1. Ta3Nb2Ir15 (P4/mmm, No. 123): r²SCAN density 20.25 g/cm³, energy above competing phases 4 meV/atom, cohesive energy 7.90 eV/atom, states at Fermi level 0.29 per eV per atom
2. LiMnCuGa (F-43m, No. 216): r²SCAN density 6.16 g/cm³, energy above competing phases 34 meV/atom, cohesive energy 3.10 eV/atom, states at Fermi level 0.17 per eV per atom
3. CaMnAs (P4/nmm, No. 129): r²SCAN density 4.51 g/cm³, cohesive energy 3.56 eV/atom, states at Fermi level 0.256 per eV per atom
4. TaNbSi2N6 (Pm, No. 6): r²SCAN density 5.90 g/cm³, energy above competing phases 82 meV/atom, cohesive energy 6.39 eV/atom
5. MnCr2VTe6 (R-3, No. 148): r²SCAN density 6.23 g/cm³, energy above competing phases 26 meV/atom, cohesive energy 3.34 eV/atom, states at Fermi level 0.38 per eV per atom
6. Fe4Mo2O9 (P-1): r2SCAN+U density 5.74 g/cm³, energy above competing phases 23 meV/atom
7. Sc3HfFePd3Sb4 (R3m, No. 160): r2SCAN+rVV10 density 7.91 g/cm³, energy above competing phases 46 meV/atom, cohesive energy 4.98 eV/atom, states at Fermi level 0.15 per eV per atom
8. Sb4As2Te3 (P-3m1, No. 164): r2SCAN+rVV10 density 6.37 g/cm³, energy above competing phases 13 meV/atom, cohesive energy 2.82 eV/atom, states at Fermi level 0.05 per eV per atom
9. Fe2MoO6 (Cc, No. 9): r2SCAN+U density 5.16 g/cm³, energy above competing phases 60 meV/atom
10. GeS2 (P42/nmc), no spin: r2SCAN+rVV10 density 3.41 g/cm³, cohesive energy 3.78 eV/atom [observed: GeS2 (orthorhombic, Fdd2): density 2.94 g/cm³ (287 K); GeS2 (phase not stated): cohesive energy 3.63 eV per atom (heats of formation)]
11. Mn2Ni3Si3 (Pnma): r²SCAN density 6.30 g/cm³, energy above competing phases 114 meV/atom, cohesive energy 4.70 eV/atom, states at Fermi level 0.50 per eV per atom
12. ZnWS4 (I222, No. 23): r2SCAN+rVV10 density 4.18 g/cm³, cohesive energy 4.26 eV/atom